How well do first-principles methods describe RbMo3Te3 (P63/m)?

Lattice constant a: expt.: 9.76 Å; 9.812 Å | calculated: DFT (PBEsol) 9.825 Å
Lattice constant c: expt.: 4.6 Å; 4.599 Å | calculated: DFT (PBEsol) 4.57 Å